Simulation summary

| Formula | Case | Method | Remark | Result |
|---|---|---|---|---|
| clean (111) surface of Cu2O | N atom (in C8H21N2Si; bonded to H, C and Si, and to Cu of the surface) of reacted SiH2(NHtBu)2 (split into C8H21N2Si (on Cu and O) and OH (with O from the slab, with no bond to the surface)), coverage 0.81 per nm² | r2SCAN ΔSCF on r2SCAN+rVV10 geometries | not checked against measurements; another termination may be more stable; the surface is metastable, as it has a lower form; includes a rearrangement of the slab; other products may be lower | core-level N 1s binding-energy shift (relative to N bonded to H, C and Si in gaseous SiH2(NHtBu)2) 0.98 eV; initial-state part of the N 1s shift (relative to N bonded to H, C and Si in gaseous SiH2(NHtBu)2) 2.81 eV; final-state (screening) part of the N 1s shift (relative to N bonded to H, C and Si in gaseous SiH2(NHtBu)2) -1.83 eV |
| MIM structure with a monoclinic ZrO2(010) dielectric, TiN(001) electrodes and 5.5 × 10¹⁴ cm⁻² of excess O | N atom (bonded to 5 Ti at 1.97 to 2.37 Å; 3.1 Å from the defect's centre; in the electrode's outer plane) at O on N's site (in the electrode's outer plane) in a stack | LAK ΔSCF on r2SCAN geometries | atoms' shifts narrowly missed their lab check; one small model of the interface | N 1s core-level shift relative to the same atom in the defect-free structure 0.08 eV |